Si (elemental silicon), substitutional Zn neighboring substitutional Zn (ZnSi–ZnSi), 0 charge state, S = 1, nearly D3d; r2SCAN on HSE06 geometries (remark: the ground state is unsure; probably depends on the cell's size); net spin on all the Si atoms: 1.80 electrons; net spin on all the Zn atoms: 0.20 electrons